Calculated properties

According to DFT (PBEsol), Au$_7$Pd$_3$ [C2/m] has a bulk modulus of 185 GPa.
At the r²SCAN+D3(BJ)+SOC level, the AlAuCaSr (110) surface [Amm2] (10.9 Å film) (remark: doubtful: it includes the strain energy of another functional's geometry) shows a surface energy of 0.8 J/m².
At the r2SCAN meta-GGA level, a substitutional Zr impurity at the Hf site (site 4 of 4) in Hf$_4$N$_7$TiV$_2$ [R3m] (25% Zr) (remark: not the ground state; doubtful) shows a density of states within about 0.4 eV of the Fermi level of 0.488 states/eV per atom.
According to r2SCAN meta-GGA, Pt2CuGa [Fmmm] has a volume of 14 Å³ per atom.